{"compound": "F-transfer step from adsorbed SiHF3 to the Ru(0001) surface, SiHF3* → SiHF2* + F*", "method": "RPBE//rev-vdW-DF2", "remark": "the path may rise further; it probably has a faster way to split; only an estimate, as no saddle converged", "transition-state energy relative to the gas-phase reactant [eV]": 1.33}
{"compound": "the reaction HCOOH* → COOH* + H* on Mo(110) precovered with 10.7 O per nm²", "system": "1.12 nm² cell", "method": "rev-vdW-DF2", "remark": "this method missed its lab check on clean surfaces' barriers; the layer has a lower arrangement that the search missed; the barrier may be far too high, as the path may not begin at the reactant's lowest pose; counts from the reactant's rearranged layer; the top may be too high, as its layer is in a higher form than the reactant's; any barrier to entering the layer is left out", "transition-state energy relative to the gas-phase reactant [eV]": -0.40}
{"compound": "the reaction Ir(acac)3* → Ir(CH3C(O)CC(CH3)O)(acac)2* + H* on Ir(111) precovered with 3.7 NH per nm²", "system": "1.61 nm² cell, acac: acetylacetonate", "method": "RPBE//rev-vdW-DF2", "remark": "the layer rearranges into a higher form than its reference, and a lower one may exist; the search may have missed a lower arrangement of the layer; any barrier to entering the layer is left out", "transition-state energy relative to the gas-phase reactant [eV]": 3.42}
{"compound": "O-transfer step from adsorbed NCCHO to the Cu(111) surface, NCCHO* → CHCN* + O*", "method": "RPBE//rev-vdW-DF2", "transition-state energy relative to the gas-phase reactant [eV]": 1.72}
{"compound": "reaction Ni(tmeda)Cl2* → Ni(CH3N(CH2)CH2CH2N(CH3)CH3)Cl2* + H* on Ni/Si-terminated NiSi(111) precovered with 2.6 Si per nm²", "system": "1.54 nm² cell, tmeda: tetramethylethylenediamine", "method": "optB88-vdW//rev-vdW-DF2", "remark": "the same calculation in rev-vdW-DF2 missed its lab check on clean surfaces' barriers", "transition-state energy relative to the gas-phase reactant [eV]": 0.00}
{"compound": "decomposition of chemisorbed or physisorbed AlFI2 to surface-bound AlI2 and F on Al/Ni-terminated NiAl(110)", "method": "rev-vdW-DF2", "remark": "this method missed its lab check", "transition-state energy relative to the gas-phase reactant [eV]": -1.34}
{"compound": "the reaction C2H4* → CH2CH* + H* on Rh(111) precovered with 6.0 CH3C per nm²", "system": "1.01 nm² cell", "method": "rev-vdW-DF2", "remark": "this method missed its lab check on clean surfaces' barriers; any barrier to entering the layer is left out", "transition-state energy relative to the gas-phase reactant [eV]": -0.32}
{"compound": "the reaction CH3Cl* → CH3* + Cl* on Si-terminated TaSi2(10-12)", "method": "RPBE//rev-vdW-DF2", "remark": "a structure isn't fully relaxed", "transition-state energy relative to the gas-phase reactant [eV]": 1.05}
{"compound": "Si3H8* dissociation to SiH3SiH2SiH2* + H* over Cl-precovered (10.3 nm⁻²), Si-terminated C54-TiSi2(111)", "system": "1.36 nm² cell", "method": "rev-vdW-DF2", "remark": "this method missed its lab check on clean surfaces' barriers; the layer has a lower arrangement that the search missed; the surface itself rearranges; counts from the reactant's rearranged layer; the top may be too high, as its layer is in a higher form than the reactant's; may include a further rebuilding of the surface", "transition-state energy relative to the gas-phase reactant [eV]": 1.61}
{"compound": "the reaction SiCl3F* → SiCl3* + F* on Si-terminated NbSi2(10-12)", "method": "RPBE//rev-vdW-DF2", "remark": "the saddle is mainly another motion than the bond's breaking", "transition-state energy relative to the gas-phase reactant [eV]": 1.07}
{"compound": "reaction CH3CH2CH2CH3* → CH3CH2CH2CH2* + H* on Si-terminated ZrSi2(021) (axes c < a < b)", "method": "RPBE//rev-vdW-DF2", "remark": "the barrier may be too low, as DFT didn't follow the whole path", "transition-state energy relative to the gas-phase reactant [eV]": 1.82}
{"compound": "Si2H6* → 2 SiH3* on Si-terminated Mo3Si(110)", "method": "r2SCAN+rVV10//rev-vdW-DF2", "remark": "the same calculation in rev-vdW-DF2 missed its lab check; an earlier saddle may be higher", "transition-state energy relative to the gas-phase reactant [eV]": -1.74}